We ran HSE on HfAuAl (space group F-43m) (+1% biaxial strain in the (001) plane, other dimensions held) and found that its calculated smallest direct gap is 1.091 eV.

We ran r²SCAN on CdTiTeO₆ (space group No. 149) and found that its volume per atom is 12.3 Å^3/atom.

We ran HSE12+SOC on ordered Cd₀.₂₅Zn₀.₇₅Te (space group No. 115) and found that its calculated smallest direct gap is 1.902 eV.

When BaRh2Sb2 (space group I4/mmm) is calculated with GGA-PBEsol, the C33 is 70.19 GPa, the C44 is 34.62 GPa, the Hill-averaged Poisson ratio is 0.320, the longitudinal sound speed in the polycrystalline material is 3.589 km/s, the aggregate shear-wave velocity V_S is 1.845 km/s and the Θ_D (elastic) is 213.4 K.

When In₆S₂Se₂Te₅ (space group No. 12) (at the lattice parameters of Sb₆S₂Se₂Te₅) is calculated with r2SCAN+D3(BJ), the electronic DOS in a window of about ±0.4 eV centered on the Fermi energy is 0.221 states/eV per atom.

When PdAl₂Se₄ (space group No. 111) is calculated with LAK, the calculated bandgap is 0.00 eV.

When monoclinic silver(I) carbonate ((010)-plane biaxial strain: +1.5%) is calculated with PET-OMat-S+D3(BJ) (machine-learned potential), the strain energy per atom is 1.476 meV/atom and the mean in-plane stress σ_∥ (positive = tensile) is 1.262 GPa.

We ran HSE on ZrTiPt2Si2 (space group P-4m2) and found that its calculated bandgap is 1.75 eV.